compound; symmetry; case; experiment; functional; remark; result
CdHg₂SeTe₂; Cmc2₁; -; -; PET-OMAD-S (machine-learned potential); -; Debye temperature derived from elastic moduli 140.8 K
HgMgTe₂; P4̄m2; (001) in-plane biaxial strain of -1%; -; BLYP; without LO-TO splitting; highest-frequency Γ mode without LO–TO splitting 244 cm^-1
GeSiC2; R3m; -; -; r²SCAN+rVV10; -; mean atomic volume 11.6 Å^3/atom
NiAs-type SeTi; P6₃/mmc; (112̄0) in-plane biaxial strain of +2%; -; DFT (LDA); without LO-TO splitting; highest-frequency Γ mode without LO–TO splitting 268 cm^-1
Zr2TiCu; P4/mmm; -; -; SOGGA; without LO-TO splitting; highest-frequency Γ mode without LO–TO splitting 243 cm^-1
Ca₂LaO₆Ta; C2/m; sheared by +3.38% between the [100] and [010] axes; -; DFT (PBEsol); -; "total energy per atom referenced to zero strain 1.001 meV per atom; shearing stress 0.672 GPa"
Cu2Ag2In; Cm; -; -; hybrid DFT (HSE06); -; mean atomic volume 16.2 Å^3/atom
LaYMn2Fe2P4; C222; -; -; DFT (PBEsol); -; min. optical phonon freq. at Γ (imag. as negative) 131.6 cm^-1
C₂MoNZr₂; P3̄m1; -; -; DFT (r2SCAN); -; ρλ along the c-axis 32.40 10⁻¹⁶ Ω m²
ZrSn3Se8; P2/m; -; -; DFT (LDA); -; mean atomic volume 24.7 Å^3/atom
HfRhBi; F-43m; -; -; DFT (LDA); -; "hole eff. mass (directional harmonic avg.) 0.245 m_0; Voigt–Reuss–Hill shear modulus 57.69 GPa; VRH-averaged elastic modulus E 153.6 GPa; C11 230.5 GPa; C12 111.5 GPa"
Ti3PtB4; Pmmm; on the lattice of V3PtB4; -; DFT (PBEsol); -; intrinsic resistivity at 300 K 36.7 μΩ·cm
NiPdTi₄; P4/mmm; -; -; DFT (PBEsol); -; mean atomic volume 14.8 Å^3/atom
CsI₅Li₃Rb; Cm; -; -; DFT (PBEsol); -; me* 0.30 m_0
As₂S₂Se; Pnnm; -; -; mBEEF; -; hole eff. mass (directional harmonic avg.) 0.231 m_0
rock-salt InP; -; -; InP (F-43m): shear modulus = 34 GPa, Young's modulus = 95 GPa (polycrystal); PET-OMAD-S (machine-learned potential); -; "Voigt–Reuss–Hill shear modulus 37.85 GPa; VRH-averaged elastic modulus E 98.11 GPa; C11 171.4 GPa; C12 34.64 GPa; C44 24.91 GPa; highest zone-center phonon frequency of the computed cell 265.4 cm^-1"